Simulation summary

We ran HSE06 on NaAgO (I4/mmm) and found that its calculated least direct gap is 2.60 eV, its calculated band gap with spin-orbit coupling is 2.42 eV, its density is 4.66 g/cm³ and its energy above competing phases is -61 meV/atom.

When YAgS2 (R3m) is calculated with HSE06, the calculated least direct gap is 3.36 eV and the calculated band gap with spin-orbit coupling is 2.58 eV.